## tetragonal SnSc₂Se₄ (I4̄m2)
PET-MAD-S 1.6 (machine-learned potential) results
single-crystal elastic constant C44: 21.57 GPa
Hill-averaged Poisson ratio: 0.278
vL (polycrystal): 4.444 km s⁻¹
isotropic aggregate VS: 2.466 km s⁻¹
Debye temperature from elastic constants: 278.7 K

## monoclinic Ru₂PtNiAl₄ (Pm)
PBEsol results
DOS near EF (about ±0.2 eV): 0.569 states/eV per atom

## tetragonal YNbO₄ (P4̄m2)
MACE-MPA-0 (machine-learned potential) results
E_form: -3.04 eV/atom

## orthorhombic BaSi₆N₈ (Imm2), +0.5% biaxial strain in the (100) plane
r2SCAN results
conduction-band effective mass: 1.11 m_0

## sudburyite (PdSb), started as P63/mmc
PBEsol results
DOS near EF (about ±0.2 eV): 0.466 states/eV per atom
Fermi-surface average of vF: 7.599 10⁵ m/s
isotropic shear modulus μ (Hill approximation): 34.51 GPa
VRH Young's modulus: 94.61 GPa
single-crystal elastic constant C11: 159.6 GPa
single-crystal elastic constant C12: 114.4 GPa

## tetragonal ZnPb₃O₄ (P4mm), +1% uniaxial strain along [100]
PBE+D3(BJ) results
static dielectric constant ε0: 16.1

## Fe (Fm-3m)
LDA results
remark: doubtful
bulk modulus: 347 GPa
experimental value: Fe (Im-3m): bulk modulus 170 GPa (293 K)

## hexagonal TiSiC₂ (P6₃mc)
r2SCAN results
hole effective mass mh* harmonically averaged over directions: 0.656 m_0